Within r²SCAN, the (110) surface of HfTi2V2N5 in I4/mmm (4.2 Å film) is found to have a density of states within about 0.2 eV of the Fermi level of 0.531 states/eV per atom.
Pd_Ru in vanadium ruthenium germanide V5RuGe2 in P-4m2 (1 in every 4 substituted) was studied in MACE-MPA-0 (machine-learned potential), where its substitution energy equals 0.46 eV.
H_i⁰ in intermetallic TaNb2Mo5 in I4/mmm (32 atoms/cell) was studied in vdW-DF2, where its density of states within about 0.4 eV of the Fermi level equals 0.563 states/eV per atom.
Within HSE06, the (001) surface of Ru5PdGa6 in Immm (6.4 Å film) (remark: doubtful) is found to have a density of states within about 0.2 eV of the Fermi level of 0.493 states/eV per atom.